r²SCAN+rVV10//rev-vdW-DF2 predicts that the reaction HCHO* → HCO* + H* on Ru(0001) precovered with 1.9 chd per nm² (1.59 nm² cell, chd: 1,3-cyclohexadiene) (remark: the same calculation in rev-vdW-DF2 missed its lab check on clean surfaces' barriers; any barrier to entering the layer is left out) has a transition-state energy relative to the gas-phase reactant of -1.54 eV.